{"compound": "cubic Co7Si", "space_group": "Fm-3m", "method": "DFT-r2SCAN", "density [g/cm³]": 8.46, "energy above competing phases [meV/atom]": 53, "cohesive energy [eV/atom]": 4.79, "states at Fermi level [per eV per atom]": 0.54}
{"compound": "InSbO3", "space_group": "Pccn", "method": "r2SCAN+rVV10", "calculated band gap [eV]": 2.10}